Simulation summary

CaCo6Ge6 in Immm was studied in DFT (r2SCAN), where its states at the Fermi level equals 0.42 per eV per atom.

Within DFT (r2SCAN), Ba3Pt2Au3 in Cmcm is found to have a states at the Fermi level of 0.23 per eV per atom.

Within r2SCAN+rVV10, PrBi in P4/mmm is found to have a states at the Fermi level of 0.28 per eV per atom.

Ba2GaAl2 in C2/m was studied in DFT (r2SCAN), where its states at the Fermi level equals 0.60 per eV per atom.